DFT results

clean tungsten (110) surface, WF6 adsorbed on a full inhibitor layer of acetylacetone (enol) (bound by Hacac → C5H7O2* + ½ H2; 2.7 per nm²), lateral cell area 1.48 nm², under 10 Pa of gas / transition-state theory on optB88-vdW//r2SCAN+rVV10 (remark: not checked against measurements; the adsorbed precursor is ionized, so this holds only at about one per cell; with estimated vibrations) / log10 of the equilibrium fractional coverage by the intact molecule at 400 °C, ignoring reactions -6.3
bare Ru(0001), tricarbonyl(trimethylenemethane)ruthenium adsorbed on a full inhibitor layer of 1,2-ethanedithiol (bound by ethanedithiol → C2H5S2* + ½ H2; 3.2 per nm²), less one molecule per cell,, 1.57 nm² cell, gas at 10 Pa / transition-state theory on rev-vdW-DF2//r2SCAN+rVV10 (remark: not checked against measurements; the inhibitors move aside, over an unknown barrier; with estimated vibrations) / log10 of the equilibrium fractional coverage by the intact molecule at 250 °C, ignoring reactions 0.0